Formula  Symmetry  Case  Theory  Mean density of states in a window of roughly ±0.2 eV centred on EF [states/eV per atom]
Pt4Sn  Imma  (001) surface, 22.0 Å film  DFT (r2SCAN)  0.726
Ca2C2At  C2/c, No. 15  -  DFT (r2SCAN)  0.497
Zr2InN  R-3m  (11-20) surface, 4.9 Å film  DFT-PBEsol  0.494
MgAuZn2  I4/mmm  (100) surface, 10.1 Å film  r2SCAN+SOC  0.296